Calculated properties

| Compound | Space group | Method | Energy relative to the Ia-3 phase [meV/atom] |
|---|---|---|---|
| hexagonal La2O3 | - | DFT (PBE) | 24.44 |
| R8 Si | R-3 | DFT (PBEsol) | -4.21 |
| In2O3 | Pnma | DFT (PBE) | 226.9 |
| Y2O3 | No. 11 | vdW-DF-cx | 48.89 |
| A-type Lu2O3 | No. 164 | SevenNet-l3i5 (machine-learned potential) | 93.13 |